DFT results

interstitial H atom in the vicinity of the a-HfO₂/a-Al₂O₃ interface, 1.0 Å from interface 1 in a-Al₂O₃, bonded to 1 O for q = +1 and to 1 Al + 1 Hf for q = -1 / TASK (remark: one site in one model; shallow levels aren't counted) / thermodynamically stable charge state with EF at the valence band maximum of amorphous HfO₂: 1 e / defect charge state with the Fermi level at the conduction band edge of amorphous HfO₂: -1 e
an O vacancy with added F near the interface of amorphous HfO2 on amorphous SiO2, 2.7 Å into the amorphous HfO2 from interface 1 / HSE06 hybrid DFT (remark: one site in one model; shallow levels aren't counted; includes a wider rearrangement of the stack) / thermodynamically stable charge state with EF at the valence band maximum of amorphous HfO₂: 1 e / defect charge state with the Fermi level at the conduction band edge of amorphous HfO₂: -1 e